DFT results

InAlTe3 (Pm-3m) by LAK => volume per atom 33.2 Å3/atom
Pt6SiSb (P4/mmm) by DFT (PBEsol) => formation energy per atom -0.24 eV/atom
CoPt6Sn (P4/mmm), under biaxial strain of +2% in the (001) plane by r2SCAN meta-GGA => volume per atom 15.7 Å3/atom
SrAu2Ga2 (P4/nmm), pressurized to 1 GPa by HSE06 hybrid DFT => volume per atom 21.4 Å3/atom
LaTeO (Cmce) by SevenNet-l3i5 (machine-learned potential) => volume per atom 23.7 Å3/atom
La5RuSe4 (I4/m) by r2SCAN meta-GGA => computed band gap 0.00 eV
Nb3MoRu2 (P4/mmm), uniaxially strained by -0.75% along [001] by DFT (PBEsol) => elastic strain energy 0.893 meV per atom, uniaxial normal stress (compression negative) -2.170 GPa
Sc4Pt3In (R-3m) by PET-OMat-S (machine-learned potential) => B_0 112 GPa
CsOsBr6 (R-3m) by MACE-MPA-0 (machine-learned potential) => volume per atom 39.2 Å3/atom
C24H16S2 (P21/c), pressurized to 0.5 GPa by rVV10 => computed E_g^dir 1.769 eV
IrCo3Ni (Imm2), under biaxial strain of +1% in the (010) plane by DFT (PBEsol) => longest center-to-vertex distance in the Ni coordination polyhedron 2.579 Å, relative change in the (010) interplanar spacing -1.087 %
PtNiAl2 (Fm-3m) by PBEsol+DMFT => max. long-lived d moment (PM state) 0.052 μ_B, instantaneous d-shell moment (maximum over sites) 0.924 μ_B, quasiparticle mass enhancement 1/Z 1.126